Task: estimate the optB86b-vdW result for the (110) surface of CoRuSc2 (space group P4/mmm, tetragonal) (11.1 Å film).
Answer: WF 4.13 eV

Task: estimate the DFT-LDA result for the (0001) surface of AuPd3Sb8 (space group R-3, rhombohedral) (3.8 Å film).
Answer: WF 4.54 eV